Compound & System & Method & Remark & Q$_{Bader}$ of C (final state, incl. core-hole charge) [e] & Bader electrons gained by the adsorbate upon core-hole creation (overestimates the charge transfer) \\
\hline
SiO$_{2}$ (amorphous, 4.1 surface OH per nm²) & C atom (in a molecule with no bond to the surface; bonded to 2 O and C) of intact adsorbed tBuCOOH, coverage 0.69 per nm² & r2SCAN on r2SCAN+rVV10 geometries & one small patch, and a learned potential made the glass; the surface is metastable, as it has a lower form; less sure, as electrons probably drifted into a level that the hole pulls down & 0.48 & 0.10 \\